Simulation summary

gas-phase negative ion formation via e⁻ + V(O)H → VH + O⁻ by r2SCAN-D4//ωB97X-D3(BJ) (remark: not checked against measurements) -> thermochemical reaction threshold ΔE(0 K) 4.97 eV
gas-phase reaction e + FeF2 → FeF + F⁺ + 2e by B2GP-PLYP-D3(BJ)//ωB97X-D3(BJ) (remark: not checked against measurements; a ground state's spin is unsure) -> thermochemical reaction threshold ΔE(0 K) 23.06 eV
gas-phase reaction e + RuOI2 → RuI2 + O⁺ + 2e by PBE0-D3(BJ)//ωB97X-D3(BJ) (remark: not checked against measurements; a ground state's spin is unsure) -> thermochemical reaction threshold ΔE(0 K) 18.05 eV
gas-phase negative ion formation via e⁻ + NFBr2 → NFBr + Br⁻ by B2GP-PLYP-D3(BJ)//ωB97X-D3(BJ) (remark: not checked against measurements) -> thermochemical reaction threshold ΔE(0 K) -2.14 eV
gas-phase dissociative ionization e⁻ + Al(iBu) → Al + iBu⁺ (rearranged) + 2 e⁻ by r2SCAN-D4//ωB97X-D3(BJ) (remark: not checked against measurements) -> thermochemical reaction threshold ΔE(0 K) 9.01 eV
gas-phase ion-pair formation e⁻ + ZnMe(NCO) → Zn(NCO)⁻ + CH3⁺ + e⁻ by PBE0-D3(BJ)//ωB97X-D3(BJ) (remark: not checked against measurements) -> thermochemical reaction threshold ΔE(0 K) 11.06 eV
reaction SiFClBr(g) + e⁻ → SiClBr⁺(g) + F⁻(g) + e⁻ by ωB97M-V//ωB97X-D3(BJ) (remark: not checked against measurements) -> thermochemical reaction threshold ΔE(0 K) 10.59 eV
gas-phase dissociative ionization e⁻ + PdMe → Pd⁺ + CH3 + 2 e⁻ by ωB97M-V//ωB97X-D3(BJ) (remark: not checked against measurements) -> thermochemical reaction threshold ΔE(0 K) 9.95 eV
the gas-phase dissociative electron attachment e⁻ + Cu(hfac)(vtms) → Cu(hfac)⁻ + SiMe3(vinyl), hfac: hexafluoroacetylacetonato, vtms: vinyltrimethylsilane by r2SCAN-D4//ωB97X-D3(BJ) (remark: not checked against measurements) -> thermochemical reaction threshold ΔE(0 K) 0.53 eV
gas-phase dissociative electron attachment e⁻ + InCl2(SMe) → InCl(SMe) + Cl⁻ by r2SCAN-D4//ωB97X-D3(BJ) (remark: not checked against measurements) -> thermochemical reaction threshold ΔE(0 K) 0.14 eV
gas-phase dissociative ionization e⁻ + Me2C=CH2 → CH3C(CH2)2⁺ + H + 2 e⁻, parent molecule: isobutene by B2GP-PLYP-D3(BJ)//ωB97X-D3(BJ) (remark: this method's mean absolute error is over its lab check's limit) -> thermochemical reaction threshold ΔE(0 K) 11.46 eV
EI fragmentation PCl2(SH) + e⁻ → [SH]⁺ + PCl2 + 2e⁻ (gas phase) by PBE0-D3(BJ)//ωB97X-D3(BJ) (remark: not checked against measurements) -> thermochemical reaction threshold ΔE(0 K) 12.96 eV
gas-phase reaction e + RhCl2(NH2) → RhCl(NH2) + Cl⁺ + 2e by PBE0-D3(BJ)//ωB97X-D3(BJ) (remark: not checked against measurements; a ground state's spin is unsure) -> thermochemical reaction threshold ΔE(0 K) 15.86 eV
gas-phase negative ion formation via e⁻ + HfClBr3 → HfBr3 + Cl⁻ by CCSD(T)//ωB97X-D3(BJ) (remark: not checked against measurements) -> thermochemical reaction threshold ΔE(0 K) 1.67 eV
the gas-phase dissociative ionization e⁻ + EtNH2 → C2H5⁺ + NH2 + 2 e⁻, parent molecule: ethylamine by r2SCAN-D4//ωB97X-D3(BJ) -> thermochemical reaction threshold ΔE(0 K) 11.52 eV
gas-phase negative ion formation via e⁻ + AlOF → AlO + F⁻ by B2GP-PLYP-D3(BJ)//ωB97X-D3(BJ) (remark: not checked against measurements) -> thermochemical reaction threshold ΔE(0 K) 2.72 eV